Simulation summary

tetragonal FrLiHgS2 (I-4m2, No. 119)
functional: DFT-HSE06
computed direct gap Eg,dir: 2.061 eV

trigonal HfZrTiSe6 (P312, No. 149), under 1 GPa
functional: rVV10
remark: without LO-TO splitting
highest Γ-point phonon frequency: 245 cm-1

orthorhombic Zr3NiN (Cmcm, No. 63)
functional: AM05
volume: 15.7 Å^3/atom

CsKAuP (P21/m)
functional: DFT-HSE06
computed bandgap energy: 1.44 eV

Cs3HF2 (P-3m1)
functional: MS0
ΔHf: -1.89 eV atom⁻¹

monoclinic Ca4SnGeP4 (Cm, No. 8)
functional: PET-MAD-S 1.6 (machine-learned potential)
volume: 23.5 Å^3/atom

tetragonal NbPt (P4/mmm, No. 123), cell parameters taken from NbRh
functional: DFT-HSE06
density of states N(E) averaged over approximately EF ± 0.2 eV: 0.539 states/eV per atom
Fermi velocity averaged over the Fermi surface: 7.093 10⁵ m/s

tetragonal ZrVW (P4/nmm, No. 129)
functional: MACE-MPA-0 (machine-learned potential)
c44: 22.36 GPa
Hill-averaged Poisson ratio: 0.408
longitudinal wave speed cL in a polycrystal: 4.215 km/s
S-wave velocity of the polycrystalline material: 1.661 km/s
Debye temperature derived from elastic moduli: 216.3 K

trigonal Cu2Au7 (P-31m, No. 162)
functional: EAM (force field)
Hill-averaged shear modulus GH: 33.94 GPa
Young's modulus (Voigt–Reuss–Hill average): 95.18 GPa
c11: 219.3 GPa
c12: 140.4 GPa
c13: 127.3 GPa
c33: 232.7 GPa

monoclinic Tl3In2Cl2Br3 (Cm, No. 8)
functional: DFT-r2SCAN
ε∞ (isotropic average): 4.800
static refractive index n(0) averaged over directions: 2.191

In2Ga3As4Sb (R3m)
functional: DFT-HSE06
volume: 26.4 Å^3/atom

LuAgSSe (R-3m), +3% biaxial strain in the (11-20) plane
functional: DFT-PBEsol
computed bandgap energy: 1.21 eV